Computed values

a-HfO2 with F coverage of 6.7 nm⁻², surface Hf atom (bonded to 3 O and 3 F, and to N of the adsorbate; 2.6 Å below the adsorbate-free surface's top heavy atom) beside intact adsorbed HfCp(NMe2)3, coverage 0.84 per nm² | HSE06 ΔSCF on r2SCAN+rVV10 geometries (remark: its lab check passed, but had no case like this; one small patch, and a learned potential made the glass; the surface is metastable, as it has a lower form; its calibration, in a metal, may not carry over; less sure for a transition metal in a compound) | Hf 4f7/2 BE (vs. E_vac of the adsorbate-free surface, one-point calibration to experiment) 22.60 eV